Task: estimate the RPBE ΔSCF on r²SCAN+rVV10 geometries result for a surface Ir atom (bonded to 9 Ir, and to N of the adsorbate; 1.1 Å below the adsorbate-free surface's top heavy atom) beside intact adsorbed HNEt2 on Ir(111) slab with a p(2×2) array of O adatoms in threefold fcc positions (¼ monolayer) (adsorbate coverage of 0.98 per nm²) (remark: its lab check passed, but had no case like this).
Answer: Ir 4f7/2 core-level binding energy relative to EF (calibrated against one experimental peak) 60.43 eV and binding energy offset of the iridium 4f7/2 photoemission peak from the substrate's own peak -0.38 eV

Task: estimate the collision-limit rate theory on CCSD(T)//ωB97X-D3(BJ) result for the gas-phase oxidative addition CoCp(CO) + GeH4 → CoH(GeH3)Cp(CO) (remark: the same calculation in ωB97M-V missed its lab check on rates; no saddle was found, and the real rate may be far lower; needs a change of spin, so may be far slower; may be far slower at low pressure).
Answer: log10 k (upper bound, k in cm³ molecule⁻¹ s⁻¹, singlet path, high-pressure limit, 100 °C) -9.5, log10 k (upper bound, k in cm³ molecule⁻¹ s⁻¹, singlet path, high-pressure limit, 200 °C) -9.5, log10 k (upper bound, k in cm³ molecule⁻¹ s⁻¹, singlet path, high-pressure limit, 300 °C) -9.4 and log10 k (upper bound, k in cm³ molecule⁻¹ s⁻¹, singlet path, high-pressure limit, 400 °C) -9.4

Task: estimate the HSE06 result for a carbon–zinc defect pair (C_O–Zn_Al) in α-Al2O3 (lowest formation energy configuration for each q) (remark: the supercell may bias an open shell's anisotropy; not checked against measurements).
Answer: strain derivative of the defect formation energy, dE_f/dε, for biaxial tension in the (001) plane, q = -1, EF at the VBM -336 meV/%, lowest slope of formation energy vs. tensile strain among defect orientations, uniaxial stress along [100], charge -1, Fermi level at the valence band maximum -159 meV/% and max. dE_f/dε over orientations (uniaxial stress ∥ [100], tensile ε > 0, q = -1, EF = E_VBM) -87 meV/%

Task: estimate the HSE06 result for an aluminum–sulfur defect pair (Al_Si–S_O) in alpha-quartz SiO2 (lowest formation energy configuration for each q) (remark: the supercell may bias an open shell's anisotropy; not checked against measurements).
Answer: (+1/0) charge transition level above the VBM at -1.5% hydrostatic volume change 1.759 eV, (+1/0) charge transition level above the VBM at +1.5% hydrostatic volume change 1.600 eV, thermodynamic transition level ε(+1/0) relative to the valence band maximum under -2% biaxial strain in the (001) plane 1.957 eV, thermodynamic transition level ε(+1/0) relative to the valence band maximum under +2% biaxial strain in the (001) plane 1.354 eV, defect level E(+1/0) − Ev in the most stable orientation, uniaxially stressed along [100] to -1% strain 1.778 eV and defect level E(+1/0) − Ev in the most stable orientation, uniaxially stressed along [100] to +1% strain 1.670 eV

Q: What does DD-PBE0 on HSE06 geometries give for substitutional chlorine on the oxygen site (Cl_O) in bixbyite Y2O3 (charge -1, spin 1, about C1 symmetry, nucleus: Y with 6 O at 2.23 to 2.36 Å, 5.45 Å from the atom with the most spin) (remark: hardly checked against measurements for such a metal; the orbital term is left out, and may be large; the isotropic part lacks core polarization)?
A: The isotropic part of the ⁸⁹Y hyperfine tensor is -9.66 MHz and the anisotropic ⁸⁹Y hyperfine parameter b (A∥ = a + 2b) is -1.34 MHz.

Task: estimate the ωB97X-D3(BJ) result for gaseous Zr(SiH3)(NMe2)3⁻ (doublet, anion of: tris(dimethylamido)(silyl)zirconium).
Answer: r(Zr-Si) 2.738 angstrom, distance from the Zr centre to the nearest ligand N atom 2.092 angstrom, longest center-to-ligand Zr–N distance 2.108 angstrom, minimum bond angle θ(N–Zr–N) 106 °, largest angle subtended at Zr by two N atoms 115 ° and smallest nitrogen–zirconium–silicon angle 101 °

Task: estimate the PBEsol on HSE06 geometries result for substitutional cobalt on the hafnium site (Co_Hf) in ordered Hf0.5Zr0.5O2 (Pc) (polar orthorhombic phase, Hf and Zr in alternate (001) planes, charge 0, spin 5/2, about C1 symmetry, nucleus: O with 1 Co at 2.09 Å, 1 Hf at 2.10 Å and 2 Zr at 2.12 to 2.23 Å, 2.09 Å from the atom with the most spin) (remark: a lower, rearranged state exists).
Answer: ¹⁷O isotropic hyperfine coupling constant -8.88 MHz, electron–nuclear dipolar coupling constant T for ¹⁷O (A∥ = A_iso + 2T) -3.94 MHz, CQ(¹⁷O) -1.19 MHz and Voronoi spin population of the atom 0.126 electrons

Task: estimate the DD-PBE0 on HSE06 geometries result for a beryllium interstitial defect (Be_i) in Si (charge +1, spin 1/2, about D3d symmetry, nucleus: Si with 4 Si at 2.35 to 2.36 Å, 5.92 Å from the atom with the most spin, mean of 2 alike).
Answer: Voronoi spin population of the atom 0.008 electrons